| Formula | System | Functional | Remark | Result |
|---|---|---|---|---|
| gas-phase reaction BH2(OtBu) → BH2 + OtBu | - | PBE0-D3(BJ) | - | r(B-O), leaving ligand, reactant geometry 1.338 Å; Wiberg-Mayer bond order to the leaving group (total) 1.32; relaxed force constant of the breaking bond 702 N/m; QTAIM charge of the leaving ligand in the reactant -0.77 e; electronic dissociation energy to unrelaxed fragments 602 kJ mol⁻¹ |
| reaction Ir(MeCp)(cod)* → Ir(cod)* + (MeCp)* on Ir(111) precovered with 0.6 (MeCp) per nm² | 1.61 nm² cell, cod: 1,5-cyclooctadiene | harmonic transition-state theory on RPBE//rev-vdW-DF2 | any barrier to entering the layer is left out; the saddle is mainly another motion than the bond's breaking; may be too fast, as any rise to the separated fragments isn't counted | log₁₀ of the reaction probability per gas-surface collision at 300 °C, without blocking by the layer -23.4 |
| amorphous In-Ga-Zn oxide (In:Ga:Zn = 2:1:1) | Zn atom (bonded to 3 O at 1.84 to 1.96 Å), defect-free, quenched sample 6 | HSE06 on r²SCAN geometries | such values missed their lab check; a learned potential made the glass | electric quadrupole interaction constant C_Q(⁶⁷Zn) 53.8 MHz |
| the gas-phase reaction Si(NMe2)3(NEt2) → Si(NMe2)2(NEt2) + NMe2 | - | ωB97M-V//PBE0-D3(BJ) | not checked against measurements | bond dissociation enthalpy (BDE) at 298 K 421.6 kJ mol⁻¹; Gibbs free energy change of the reaction at 298 K and 1 bar 356 kJ mol⁻¹; Gibbs free energy change of the reaction at 500 K and 1 bar 313 kJ mol⁻¹; Gibbs free energy change of the reaction at 700 K and 1 bar 270 kJ mol⁻¹ |